AgAl2AsSe2 in I-4m2 by BEEF-vdW -> formation energy -0.55 eV per atom
tetragonal Cu<sub>2</sub>RuZr in P4/mmm, tetragonal by vdW-DF-cx -> density of states within about 0.2 eV of the Fermi level 0.221 states/eV per atom, mean Fermi velocity 4.105 10⁵ m/s